DFT results

alpha-AgGaO2 [R-3m]
functional: r²SCAN
minimum optical phonon frequency ω_min at the Γ point (imaginary modes negative): 80.47 1/cm

lead zinc sulfide PbZn₃S₄ [#215], lattice fixed to that of HgZn₃S₄
functional: GLLB-SC
calculated band gap: 1.4 eV

rock-salt strontium oxide [#225], uniaxially strained by -2.4% along [111]
functional: rev-vdW-DF2
ΔE vs. the undeformed cell: 4.280 meV atom⁻¹
tension-positive uniaxial stress: -3.182 GPa

Mg₃SSe₂ [#71], at a pressure of 2.5 GPa
functional: r²SCAN
lattice parameter a: 3.756 Å
b lattice parameter: 5.321 Å
length of lattice vector c: 11.28 Å
density: 3.872 g/cm^3
average distance from each atom to its closest neighbor: 2.627 Å
shortest S nearest-neighbour distance: 2.591 Å

hcp titanium, -2.4% (10-10) biaxial strain
functional: AM05
calculated band gap: 0.0 eV
experiment: unstrained Ti (P63/mmc): band gap 0 eV (a metal, no gap)

HfZr₂S₃Se₃ [#156]
functional: HSE06+D3(BJ)
C13: 12.29 GPa
C33: 58.18 GPa
C44: 17.55 GPa
Poisson's ratio (Hill): 0.209

LiCl (lithium chloride) [#194]
functional: r2SCAN+D3(BJ)-ATM
average electronic part of the relative permittivity: 2.505
long-wavelength refractive index n∞ averaged over polarisation directions: 1.583
birefringence n∥ − n⊥ relative to the optic axis: 0.051
experiment: LiCl (Fm-3m): electronic permittivity 2.68; LiCl (NaCl type, Fm-3m): refractive index 1.662 (at 589 nm, 291 K)

ordered BeHg₀.₅Zn₀.₅S₂ [#156]
functional: r²SCAN
volume: 18 Å³ per atom

LaAlO3 [P21/m]
functional: HSE
calculated band gap: 5.9 eV
experiment: LaAlO3 (perovskite): band gap 5.6 eV (d-state bandgap)

intermetallic Hf₂Sn [#65], +2% (100) biaxial strain
functional: HSE
remark: without LO-TO splitting
highest-frequency Γ mode without LO–TO splitting: 173 1/cm

ordered Rb₀.₅Cs₀.₅ZnAs₀.₅P₀.₅ [#12]
functional: r²SCAN
mh* (harmonic average over directions): 0.180 mₑ
maximum zone-centre phonon frequency ω_max of the modelled cell: 319.4 1/cm
ΔE_mix vs. P-3m1 RbCsZn₂P₂ and P-3m1 RbCsZn₂As₂: 1.810 meV atom⁻¹

HfNiP [P-6m2], -2.4% biaxial strain in the (0001) plane
functional: PET-OMAD-S (machine-learned potential)
ΔE vs. the undeformed cell: 22.55 meV atom⁻¹
average in-plane stress (σxx + σyy)/2 (tensile > 0): -10.83 GPa